formula	case	theory	remark	shortest N-Zr bond length between adsorbate and surface [Å]	shortest Hf-O bond length between adsorbate and surface [Å]	largest change in Hf-N bond length on adsorption [Å]	largest change in C-N bond length on adsorption [Å]	largest change in C-H bond length on adsorption [Å]
Hf(NMe2)4 adsorbed on hydroxylated monoclinic ZrO2(001), with 7.5 bridging OH per nm²	intact molecule, surface coverage 0.93 nm^-2	r2SCAN+rVV10	at best metastable, as a reacted form is lower in r2SCAN+rVV10	2.39	2.16	0.305	0.032	-0.012